DFT results

Formula; Space group; Case; Theory; Formation enthalpy [eV]
Al5P4As; R3m; neutral vacant Al site (site 2 of 5), 70-atom cell, from the pure elements; PBE; 4.05
orthorhombic platinum silicide; -; neutral vacant Si site, 32-atom cell, Pt-rich; PBEsol; -0.56